DFT results

We ran vdW-DF3-opt1 on a neutral Y-site vacancy (V_Y) (16-fold site) in Y3Cu7Zn2 (space group C2/m) (36 atoms/cell) and found that its density of states within about 0.4 eV of the Fermi level is 0.569 states/eV per atom.

When a neutral Au interstitial in AuCu5Sn5Bi (space group P1) (24-atom cell) is calculated with HSEsol, the density of states within about 0.4 eV of the Fermi level is 0.294 states/eV per atom.

We ran PBEsol on a neutral Cr-on-Ca antisite in Ca2Cr3O8 (space group C2/m) (26-atom cell) and found that its density of states within about 0.4 eV of the Fermi level is 0.482 states/eV per atom, its spin polarisation near the Fermi level is 99.97 %, its net spin moment of the cell is 16 μB and its largest spin moment on one atom is 2.387 μB.

When a neutral C-site vacancy (V_C) (site 1 of 3) in HfTi4C5 (space group R-3m) (40 atoms/cell) is calculated with PBEsol, the density of states within about 0.4 eV of the Fermi level is 0.197 states/eV per atom.

We ran rVV10 on a neutral V vacancy in HfZrVS6 (space group R3) (36-atom cell) and found that its density of states within about 0.4 eV of the Fermi level is 0.393 states/eV per atom, its net spin moment of the cell is 0.000 μB and its largest spin moment on one atom is 0.000 μB.

When A15 Mo3Sn (space group Pm-3n) is calculated with SOGGA, the density of states within about 0.4 eV of the Fermi level is 0.571 states/eV per atom.

When neutral antisite Rh on the Al sublattice (Rh_Al) in WRh2Al (space group P4/mmm) (32 atoms/cell) is calculated with PBEsol, the density of states within about 0.4 eV of the Fermi level is 0.504 states/eV per atom.

We ran r2SCAN on MgLa9Sn2 (space group P4/mmm) and found that its density of states within about 0.4 eV of the Fermi level is 1.229 states/eV per atom.

When Ru substituting for Fe in Ti2FeIr (space group Fm-3m) (1 in 8) is calculated with r2SCAN, the density of states within about 0.4 eV of the Fermi level is 0.498 states/eV per atom, the spin polarisation near the Fermi level is 40.57 %, the net spin moment of the cell is 6.761 μB and the largest spin moment on one atom is 2.008 μB.

When In substituting for Si in Ta5B2Si (space group Fmmm) (1 in 4) is calculated with r2SCAN, the density of states within about 0.4 eV of the Fermi level is 0.344 states/eV per atom.

When a C substitutional on B (C_B) in YFeCo3B (space group P6/mmm) (sublattice concentration 1/6) is calculated with HSE06, the density of states within about 0.4 eV of the Fermi level is 0.259 states/eV per atom, the spin polarisation near the Fermi level is -7.62 %, the net spin moment of the cell is 37.36 μB and the largest spin moment on one atom is 3.076 μB.

When a neutral Si interstitial in SrCaZn2Si2 (space group P-3m1) (24-atom cell) is calculated with r2SCAN, the density of states within about 0.4 eV of the Fermi level is 0.312 states/eV per atom.

We ran mBEEF on neutral O at an interstitial site (O_i) in SrMgRh4 (space group F-43m) (24 atoms/cell) and found that its density of states within about 0.4 eV of the Fermi level is 0.906 states/eV per atom.

We ran BLYP on Zn7Al (space group C2/m) and found that its density of states within about 0.4 eV of the Fermi level is 0.325 states/eV per atom.

We ran PBEsol on Ge substituting for Al in RuCuAl2 (space group Fm-3m) (1 in 16) and found that its density of states within about 0.4 eV of the Fermi level is 0.423 states/eV per atom.

We ran r²SCAN+rVV10 on a Mg substitutional on Ag (Mg_Ag) in TiAg2Al9 (space group P4/mmm) (sublattice concentration 1/8) and found that its density of states within about 0.4 eV of the Fermi level is 0.386 states/eV per atom.

We ran r2SCAN on La5TlSe3S (space group Cm) and found that its density of states within about 0.4 eV of the Fermi level is 0.463 states/eV per atom and its energy of mixing from La5TlSe4 and La5TlS4 in the I4/m structure is 4.354 meV/atom.

We ran PBEsol on Sc3TlB (space group R-3m) and found that its density of states within about 0.4 eV of the Fermi level is 0.993 states/eV per atom.

We ran r2SCAN on neutral antisite Ta on the Pd sublattice (Ta_Pd) (site 4 of 4) in TaPd9Sb2 (space group P4/mmm) (24 atoms/cell) and found that its density of states within about 0.4 eV of the Fermi level is 0.503 states/eV per atom.

When neutral antisite Co on the Ir sublattice (Co_Ir) in Ir2CoAl3 (space group P4/mmm) (24 atoms/cell) is calculated with r2SCAN, the density of states within about 0.4 eV of the Fermi level is 0.223 states/eV per atom, the spin polarisation near the Fermi level is 36.04 %, the net spin moment of the cell is 1.961 μB and the largest spin moment on one atom is 0.750 μB.

We ran r2SCAN on neutral antisite Ti on the Sn sublattice (Ti_Sn) in Ti2NbSn (space group Fm-3m) (32 atoms/cell) and found that its density of states within about 0.4 eV of the Fermi level is 0.901 states/eV per atom.

We ran TM on orthorhombic ruthenium diboride (remark: doubtful: the average over energy may be far from the value at the Fermi level itself, and can even change the other way) and found that its density of states within about 0.4 eV of the Fermi level is 0.256 states/eV per atom.

We ran HSE06 on a neutral Cr vacancy in Mo4Cr3 (space group P6/mmm) (28-atom cell) and found that its density of states within about 0.4 eV of the Fermi level is 0.627 states/eV per atom.

When a Ba substitutional on Sr (Ba_Sr) in SrAuAg (space group Pnma) (sublattice concentration 1/8) is calculated with PBEsol, the density of states within about 0.4 eV of the Fermi level is 0.345 states/eV per atom.

When Y3MnAl3Ge2 (space group P-62m) is calculated with LDA, the density of states within about 0.4 eV of the Fermi level is 0.536 states/eV per atom, the spin polarisation near the Fermi level is -47.88 %, the largest spin moment on one atom is 1.542 μB, the magnetocrystalline anisotropy (positive for an easy axis) is -0.029 meV/atom, the magnetocrystalline anisotropy per volume (positive for an easy axis) is -0.251 MJ/m³ and the orbital moment of the most magnetic element is 0.041 μB.

We ran WC on a Cd substitutional on Mg (Cd_Mg) in Mg3Y3Cu2Ga (space group P-62m) (sublattice concentration 1/9) and found that its density of states within about 0.4 eV of the Fermi level is 0.721 states/eV per atom.

When neutral antisite Sn on the Te sublattice (Sn_Te) (site 2 of 2) in SnSTe (space group C2) (24 atoms/cell) is calculated with r2SCAN (remark: doubtful: the average over energy may be far from the value at the Fermi level itself, and can even change the other way), the density of states within about 0.4 eV of the Fermi level is 0.188 states/eV per atom.

We ran HSE06 on a Mg substitutional on In (Mg_In) in PdAu2In (space group I-4m2) (sublattice concentration 1/8) and found that its density of states within about 0.4 eV of the Fermi level is 0.268 states/eV per atom.

When a Ge substitutional on Bi (Ge_Bi) in La3Sn4Bi (space group I4/mcm) (sublattice concentration 1/4) is calculated with r2SCAN, the density of states within about 0.4 eV of the Fermi level is 0.518 states/eV per atom.

When a neutral Y-site vacancy (V_Y) (next to 1 Ga and 7 Zn) in Y4Zn3Ga (space group R-3m) (32 atoms/cell) is calculated with PBEsol, the density of states within about 0.4 eV of the Fermi level is 0.844 states/eV per atom.

When a Re substitutional on Si (Re_Si) in A15 trimolybdenum silicide (space group Pm-3n) (sublattice concentration 1/8) is calculated with PBEsol, the density of states within about 0.4 eV of the Fermi level is 0.598 states/eV per atom.

When Si substituting for Ga in θ-CuGa2 (space group P4/mmm) (25% Si) is calculated with LDA, the density of states within about 0.4 eV of the Fermi level is 0.251 states/eV per atom.